First-principles data

crystal  symmetry  case  method  remark  result
a single Cu adatom on Mo(110) with Al in a quarter of its top layer  -  -  r2SCAN+rVV10  the added element's arrangement is assumed  shortest adatom–Al bond length at the saddle point of the hop with the lowest activation energy 2.37 angstrom; transition-state height above the clean surface's topmost atom, for the lowest-barrier hop 1.80 angstrom; Bader charge at the transition state of the lowest-barrier hop -0.49 e; absolute Hirshfeld spin moment of the adatom at the saddle point of the easiest hop 0.00 Bohr magnetons
I⁻ + Ru(CO)4 dissociation channel of isolated RuI(CO)4⁻  -  -  ωB97M-V//ωB97X-D3(BJ)  not checked against measurements  dissociation energy at 0 K 1.70 eV
an isolated pair of neutral Sr and Rh atoms  -  lowest electronic state found, relative to the separate atoms  scalar-relativistic PBE0  not checked against measurements  interatomic potential at 0.3 Å 10275.1 eV; interatomic potential at 0.35 Å 6959.2 eV; interatomic potential at 0.4 Å 4950.3 eV; interatomic potential at 0.45 Å 3480.7 eV; interatomic potential at 0.5 Å 2498.6 eV; interatomic potential at 0.6 Å 1399.5 eV
reaction Al(C2H5)2(EtCp)* → Al(C2H5)2* + (EtCp)* on Al-terminated RuAl(100)  -  -  rev-vdW-DF2  this method puts whole depositions too far uphill  reaction energy with each species adsorbed separately 0.08 eV
HfAs2 (hafnium arsenide)  #62  crystal structure from r2SCAN, cell edges b, a, c in order of increasing length  r2SCAN + spin-orbit coupling + Boltzmann transport with a constant mean free path  the same calculation in r2SCAN missed its lab check; a component's sign depends on the scattering that is assumed; so anisotropic that a polycrystal's value can lie far from the mean  weak-field ordinary Hall coefficient at 295 K with the magnetic field along the a axis 54.2 ×10⁻¹⁰ m³/C; ordinary Hall effect (OHE) coefficient in a weak b-axis magnetic field at 295 K (negative for electrons) -60.7 ×10⁻¹⁰ m³/C; ordinary weak-field Hall coefficient at 295 K with the field along the c axis (negative for electron-like carriers) -4.53 ×10⁻¹⁰ m³/C; direction-averaged ordinary low-field Hall coefficient RH at 295 K (negative for electrons) -3.69 ×10⁻¹⁰ m³/C
rutile SnO2  P42/mnm  Ga on Sn's site next to a vacancy of O, in its lowest form at each charge  DFT-HSE06  not checked against measurements  lowest diagonal component of the elastic dipole tensor in its principal axes, for charge state +1 and a Fermi level at the valence band edge (positive if it swells the crystal) -16.1 eV; median eigenvalue of Pij for q = +1 and EF = Ev (positive = lattice expansion) -3.0 eV; maximum eigenvalue of the elastic dipole tensor Pij for q = +1 and EF = E_VBM (positive = expansive) 6.7 eV
MnP-type NiSi with Ni substituted on Si sites at the (111) twin boundary  -  substituting on the most open Si site, one antisite atom per 1.14 nm²  DFT-r2SCAN  not checked against measurements; the antisite atom relaxes over 1 Å off that site  segregation energy E_seg (zero: solute substituting in bulk NiSi, negative: bound) -0.21 eV
a-Si3N4 with 4.3 NH2/nm² and 4.3 NH/nm²  -  reaction N-H* + MoCp2H2 → N-MoH2(C5H5)* + CpH (MoCp2H2 = bis(cyclopentadienyl)dihydridomolybdenum), surface cell area 1.16 nm², p = 10 Pa  transition-state theory on r2SCAN+rVV10  this method missed its lab check on sticking probabilities; its edge-sharing tetrahedra may be unusually reactive; one patch of a glass that a learned potential made; the slab has a lower form  Arrhenius activation energy of the reaction from the adsorbed state at 250 °C 2.13 eV; log10 of the forward prefactor in s⁻¹ at 250 °C, with the adsorbed state as the initial state 11.7; log10 of the rate constant from the adsorbed state in s⁻¹ at 250 °C -8.8; log10(k_−1/s⁻¹) for the reverse step at 250 °C 5.8; log10 of the fraction of impinging molecules that react at 250 °C -18.7
bare GaN(10-10) following fluorine adsorption, 18.3 × 10¹⁴ cm⁻² F added  -  simulation cell with a 0.99 nm² cross-section parallel to the surface  r2SCAN+rVV10  a rebuilt layer, which a real surface needn't reach  mean net atomic charge (Bader) of added F with 2 Ga neighbours -0.76 e; average F–Ga distance for added F with 2 bonded Ga neighbours 1.933 angstrom
interstitial O in amorphous In-Ga-Zn oxide (In:Ga:Zn = 2:1:3)  -  at a site where it rests at charge 0 as a peroxide ion, with O bonded to Zn at 2.01 Å, Zn at 2.01 Å, Zn at 2.05 Å, and O bonded to Zn at 1.92 Å, In at 2.20 Å, Fermi level at the conduction band minimum, against ½O2  DFT-r2SCAN  a learned potential made the glass; not checked against measurements, and a related check on crystals missed; a single hole may be bound too weakly; one site in one model  energy of formation for charge state -1 0.01 eV
MoOF → MoO + F (gas phase)  -  -  ωB97M-V//ωB97X-D3(BJ)  not checked against measurements  BDE(0 K) 6.01 eV
InGaZnO4 (amorphous, low density, 4.75 g/cm³)  -  O atom (bonded to 2 In, 1 Ga and 1 Zn; 3.72 Å from the defect) at interstitial H (charge -1; as H on metal; nearest metals Ga at 1.6 Å, Ga at 2.0 Å, Ga at 2.8 Å, Zn at 3.3 Å and In at 3.4 Å)  DFT-r2SCAN  such values missed their lab check; a learned potential made the glass; usually not the lowest form at this charge  C_Q(¹⁷O) -1.24 MHz; electric field gradient asymmetry parameter 0.82
the aqueous conversion of [In(C2HO4)(H2O)6]²⁺ (pentagonal bipyramidal, singlet, ligand bound by 1 carboxyl O, protonated at carboxyl O) to [In(C2HO4)(H2O)4]²⁺ (octahedral, singlet, ligand bound by 2 carboxyl O, protonated at carboxyl O)  -  balanced by liquid water; ligand, in any protonation state: oxalate  PBE0-D3(BJ)/SMD//B3LYP-D4 with no outer waters  not checked against measurements  ΔG°(25 °C) -22.0 kJ/mol
rearranged model of free-OH-bearing amorphous SiO2 with HF adsorbed at an areal density of 5.5 nm⁻²  -  simulation cell with a 1.45 nm² cross-section parallel to the surface  HSE06//r2SCAN+rVV10  a rebuilt layer, which a real surface needn't reach; one patch of a glass that a learned potential made  vacuum-referenced VBM of the slab's upper half -9.46 eV; E_LUMO − E_vac for the upper half of the slab -1.87 eV
clean Ru(0001)  -  reaction Hf(NMe2)4 → C8H23HfN4* + H* (by C-H scission; Hf(NMe2)4 = tetrakis(dimethylamido)hafnium) at a full inhibitor layer of methoxytrimethylsilane (bound by SiMe3(OMe) → SiC4H11O* + ½ H2; 2.5 per nm²), cell footprint 1.57 nm²  r2SCAN+rVV10  -  Bader partial charge on the reacting Ru atom in the transition-state structure 0.02 e; Bader partial charge on the reacting C atom in the transition-state structure 0.48 e; Bader partial charge on the reacting H atom in the transition-state structure -0.17 e
benzene adsorbed on bare RuO2(110)  -  coverage 0.85 × 10¹⁴ cm⁻², molecular state  rev-vdW-DF2  the same calculation in r2SCAN+rVV10 missed its lab check  electronic adsorption energy ΔE_ads, exothermic negative -1.25 eV
complex of NbH(CH3)3Cl with AlH2Cl formed when Nb(CH3)3Cl2 and AlH3 exchange ligands in the gas phase  -  multiplicity = 1  ωB97X-D3(BJ)  -  r(Nb–Cl) of the scissile bond 3.90 angstrom; Nb-Cl Mayer bond order (bond broken by the reaction) 0.04; r(Al–H) of the scissile bond 1.69 angstrom; Al-H Mayer bond order (bond broken by the reaction) 0.46; d(Nb–H) for the bond formed by the reaction 1.88 angstrom; Nb-H MBO (bond formed on reaction) 0.47
free-standing ZrO2 slab (parent phase: polar orthorhombic Pca21, orientation: (111), cation layers: 5)  -  polar axis: c, adsorbed HF: 4 per face, cell area: 46 Å²  r2SCAN+rVV10  not checked against measurements  average bond length d_avg of O coordinated to 3 metal atoms at the surface with positive polarization charge 2.12 angstrom; ⟨q_Bader⟩ of O_3c at the positive polar surface -1.30 e; average bond length d_avg of O coordinated to 4 metal atoms at the surface with positive polarization charge 2.21 angstrom; ⟨q_Bader⟩ of O_4c at the positive polar surface -1.34 e; mean metal–OH distance for OH bonded to 2 metal atoms at the positive polar face 2.18 angstrom; mean q_Bader of OH bound to 2 cations (P+ surface) -0.67 e
gaseous ZnS  -  name: zinc monosulfide  ωB97X-D3(BJ)  -  Hirshfeld charge on Zn 0.47 e; Hirshfeld charge on S -0.47 e
gas-phase reaction Ru(CH2CHCH2)2(cod) → Ru(cod) + CH2CHCH2CH2CHCH2  -  cod: 1,5-cyclooctadiene  PBE0-D3(BJ)  the same calculation in ωB97M-V missed its lab check on main-group barriers; the saddle lies below the separated products  ΔH‡(298 K), single step 238.8 kJ/mol; one-step entropy of activation (298 K, 1 bar) 10 J/(mol K)
2nd TS of Hf-O scission in HfO2 wet etching (etchant H2SO4, water solvent, cluster model Hf(OH)3-OHf(OH)3)  -  3 further explicit waters, etchant at 1 mol/L, its parts already together, a path on which the metal first binds the new group; at this point: H transfer  B3LYP-D4/C-PCM  -  Hf-O bond distance (bond to the leaving group) 2.289 angstrom; imaginary-mode frequency νi (magnitude) 694 cm⁻¹
Pd + Au system (two neutral atoms in free space)  -  lowest potential curve found, separated-atom asymptote set to zero  scalar-relativistic Hartree-Fock  not checked against measurements  interatomic potential at 0.4 Å 8119.9 eV; interatomic potential at 0.45 Å 5641.4 eV; interatomic potential at 0.5 Å 4037.1 eV; interatomic potential at 0.6 Å 2220.3 eV; interatomic potential at 0.7 Å 1278.6 eV; interatomic potential at 0.8 Å 748.3 eV
gas-phase DEA reaction SiH2Br2 + e⁻ → SiH2Br + Br⁻  -  -  CCSD(T)//ωB97X-D3(BJ)  not checked against measurements  thermodynamic threshold energy at 0 K 0.64 eV
interstitial hydrogen near the SiO2-on-Si0.75Ge0.25(110) interface, Si0.75Ge0.25 strained to Si  -  0.6 Å from interface 2 inside Si0.75Ge0.25, charge-dependent bonding: 2 Si at +1, 1 Si at -1  DFT-r2SCAN  one site in one model; a metastable level in HSE06; the same calculation in HSE06 missed its lab check  thermodynamic charge transition level ε(+1/0) referenced to the Si0.75Ge0.25 valence band maximum 0.32 eV; thermodynamic charge transition level ε(0/-1) referenced to the Si0.75Ge0.25 valence band maximum 0.07 eV